{"formula": "wurtzite AlN containing 12.5 at.% scandium relative to total cations", "case": "fully relaxed, single Al42Sc6N48 SQS", "xc": "r2SCAN+rVV10", "mean atomic charge of Al from Bader analysis [e]": 2.50, "mean atomic charge of Sc from Bader analysis [e]": 1.89, "mean atomic charge of N from Bader analysis [e]": -2.42}
{"formula": "wurtzite Al0.75Sc0.25N doped with Ca on 18.8% of cation sites and charge-compensated by vacancies on 6.25% of the N sites", "case": "fully relaxed, single Al27Sc12Ca9N45 SQS", "xc": "r2SCAN+rVV10", "cell volume divided by the number of cation sites [Å3]": 24.10, "c/a": 1.308, "mean wurtzite internal parameter u": 0.4618}